Simulation summary

* amorphous InGaZnO4, O atom (bonded to 1 Ga and 2 Zn at 1.82 to 1.98 Å), defect-free quenched configuration #1: r²SCAN (remark: such values missed their lab check; a learned potential made the glass) oxygen-17 quadrupolar coupling C_Q 4.79 MHz, EFG asymmetry parameter η 0.33